lanthanum niobium oxide La3NbO7 (C2221, #20); HSE; calculated E_gap 4.50 eV [expt.: La3NbO7 (phase not stated): band gap = 3.9 eV (powder)]
KBiO3 (Pn-3); HSE; calculated E_gap 2.08 eV [expt.: KBiO3 (phase not stated): band gap = 2.04 eV]
calcium magnesium palladium phosphide Ca2MgPd4P3 (P-4m2, #115); r²SCAN; calculated E_gap 0.00 eV
VCrMnGa (F-43m); HSE; calculated E_gap 0.00 eV
NiSn2 (Cmce); r²SCAN; calculated E_gap 0.00 eV
potassium arsenide K4As3 (Cmcm, #63); r²SCAN+rVV10; calculated E_gap 0.16 eV
Ir2TiSn (I4/mmm); r²SCAN; calculated E_gap 0.00 eV
Li2Co(CO3)2·4H2O (C2/c, #15); HSE; calculated E_gap 5.14 eV
CO7SiY2 (P-1, #2); HSE; calculated E_gap 6.88 eV
sodium neptunium vanadium nitride Na3Np2VN6 (C2/m, #12); r²SCAN; calculated E_gap 0.09 eV
radium copper tungsten oxide Ra2CuWO6 (I4/mmm, #139); HSE; calculated E_gap 3.39 eV
H8N3Na (C2221, #20); HSE; calculated E_gap 4.05 eV